As measured, SnTe (Fm-3m) has a band gap of 0.3 eV (0 K). At the QSGW level, cubic SnTe (r²SCAN-relaxed geometry) shows a calculated electronic band gap of 0.39 eV.